Computed values

- Sr2CuZn3Ge4 (P-4m2): r2SCAN meta-GGA reflectivity at 450 nm 51 %, reflectivity at 550 nm 44 %, reflectivity at 633 nm 47 %, reflectivity at 650 nm 49 %